Calculated properties

When Ru(CH2CHCH2)2(cod) adsorbed on Ru(0001) precovered with 7.5 O per nm² (1.59 nm² cell, cod: 1,5-cyclooctadiene) is calculated with RPBE//rev-vdW-DF2 (remark: the same calculation in rev-vdW-DF2 missed its lab check on clean surfaces; it may split as it lands), the change in adsorption energy from the clean surface (positive if weaker) is -0.18 eV.
We ran rev-vdW-DF2 on the reaction (MeCp)* → cyclo[C(CH2)CHCHCHCH]* + H* on Rh(100) (remark: this method missed its lab check) and found that its activation barrier from the adsorbed reactant is 0.34 eV.
When the protolytic elimination of HF from SiF4 + CH3SH to form SiF3SCH3 in the gas phase is calculated with ωB97M-V//ωB97X-D3(BJ) (remark: this method missed its lab check on activation energies), the activation enthalpy at 298 K (from separated reactants, singlet path) is 149.4 kJ/mol.
We ran r2SCAN on a Ge dopant on a Ga site adjacent to a Mg dopant on a Ga site (GeGa–MgGa) in gallium mononitride (charge 0, C1 symmetry, local vibrational mode: the 2nd highest of 4, in a phonon gap) (remark: its lab check passed, but had no case like this) and found that its harmonic wavenumber is 378 cm-1 and its harmonic wavenumber (²⁶Mg in place of ²⁴Mg at the defect's Mg) is 372 cm-1.
When the gas-phase ligand exchange TaCl5 + GeH4 → TaHCl4 + GeH3Cl is calculated with ωB97X-D3(BJ), the Ta-Cl distance (reacting bond in the first reactant) is 2.27 Å, the Ta-Cl Mayer bond order (reacting bond in the first reactant) is 1.22, the Hirshfeld charge on the Ta in the first reactant is 0.61 e, the Ge-H distance (reacting bond in the second reactant) is 1.53 Å, the Ge-H Mayer bond order (reacting bond in the second reactant) is 0.96 and the Hirshfeld charge on the Ge in the second reactant is 0.24 e.
When antimony in place of an tantalum atom in amorphous Ir45Ta55 (sample mean, one value per site) is calculated with PBEsol on r2SCAN geometries (remark: not checked against measurements; a learned potential made the glass; only 2 sites gave a value), the substitution energy (against bulk Sb and bulk Ta) is 0.91 eV.
We ran RPBE on rescaled r2SCAN geometries on one Cl atom captured by the Ni monovacancy in orthorhombic dinickel silicide in Pnma (most stable inequivalent Ni site, 8 Ni neighbours around Cl, a single Si moved off its own site onto an Ni site, including the vacancy formation energy, gaseous Cl2 as Cl source, Ni removed to elemental Ni) (remark: not checked against measurements) and found that its solution energy (without zero-point energy) is 5.00 eV and its solution energy (with zero-point energy from r2SCAN) is 5.02 eV.
We ran PBEsol on a single Fe adatom on α-cristobalite SiO2(101) with 2.4 OSiMe3 and 2.4 OH per nm² (unreacted with the surface) (remark: the same calculation in r2SCAN+rVV10 missed its lab check; may include a change of the surface itself; an atom lies within the surface) and found that its binding energy against the free atom (positive if bound) is 0.65 eV.
We ran harmonic transition-state theory on rev-vdW-DF2 on the reaction Si2H6* + F* → SiH3SiH2* + HF* on Si-terminated PtSi(011) (axes b < a < c) precovered with 5.1 F per nm² (1.58 nm² cell) (remark: this method missed its lab check on clean surfaces' barriers; the surface itself rearranges; only an estimate, as no saddle converged) and found that its log10 of the backward rate constant in s⁻¹ (300 °C, per site at unit coverages) is 2.0.
We ran CCSD(T)//ωB97X-D3(BJ) on the gas-phase dissociation BH(iPr)2 → B(iPr)2 + H (remark: not checked against measurements) and found that its bond dissociation energy at 0 K is 4.43 eV.
When V_O near the interface of SiO2 on Si0.75Ge0.25(001), Si0.75Ge0.25 lattice-matched in plane to Si (5.7 Å into the amorphous SiO2 from interface 1, total charge +1, reaction: Si-H-Si → Si-Si + H on a nearby anion) is calculated with r2SCAN + transition-state theory with a kT/h prefactor (remark: one path at one site in one model; the products have a lower arrangement; not checked against measurements), the log10 of the zero-point-corrected reverse rate per second (at 125 °C) is -3.1 and the log10 of the zero-point-corrected reverse rate per second (at 400 °C) is 3.7.
When an Al dopant on a Zr site adjacent to a W dopant on a Hf site (AlZr–WHf) in ordered Hf0.5Zr0.5O2 in Pc (polar orthorhombic phase, Hf and Zr in alternate (001) planes, charge -3, spin 1, about C1 symmetry, nucleus: Zr with 7 O at 2.04 to 2.29 Å, 3.44 Å from the atom with the most spin) is calculated with DD-PBE0 on HSE06 geometries (remark: hardly checked against measurements for such a metal; the isotropic part is numerically unsure by about 3 MHz; the isotropic part lacks core polarization), the isotropic ⁹¹Zr hyperfine coupling a is -7.43 MHz.
We ran r2SCAN on HSE06 geometries on a S dopant on an O site adjacent to a Sr dopant on a Hf site (SO–SrHf) in monoclinic hafnium(IV) oxide (charge +1, spin 1/2, on the O site with 3 Hf at a mean 2.08 Å, about C1 symmetry, nucleus: O with 3 Hf at 2.04 to 2.13 Å, 2.55 Å from the atom with the most spin) (remark: this charge is never the stable one) and found that its quadrupole coupling eQVzz/h of ¹⁷O is 0.87 MHz and its net spin on the atom (in its Voronoi cell) is 0.060 electrons.
We ran HSE06 on a S dopant on a N site adjacent to a vacant N site (SN–VN) in cubic boron nitride in F-43m (charge +1, spin 1/2, about Cs symmetry, nucleus: B with 3 N at 1.54 to 1.66 Å and 1 B at 2.00 Å, 2.71 Å from the atom with the most spin) (remark: a lower, rearranged state exists) and found that its quadrupole coupling eQVzz/h of ¹¹B is 0.79 MHz, its field-gradient asymmetry η is 0.36, its net spin on the atom (in its Voronoi cell) is 0.103 electrons, its net s spin on the atom (in its PAW sphere) is 0.014 electrons and its net p spin on the atom (in its PAW sphere) is 0.053 electrons.
When an O dangling bond (backed by two Hf) with Cl in place of the O near the interface of amorphous HfO2 on monolayer WS2 (in the amorphous HfO2, 1.2 Å away from interface 1) is calculated with HSE06+D3(BJ) (remark: one site in one model; shallow levels aren't counted), the stable charge across the gap of monolayer WS2 is 0.00 e.
We ran HSE06 on a Si₂Ge≡Ge• centre near the SiO2/relaxed Si0.5Ge0.5(001) interface (0.9 Å into the Si0.5Ge0.5 from interface 1, total charge 0, reaction: Ge• + H2 → Ge-H + H) (remark: one path at one site in one model; this method missed its lab check) and found that its reaction energy from separated reactants to separated products is 1.27 eV.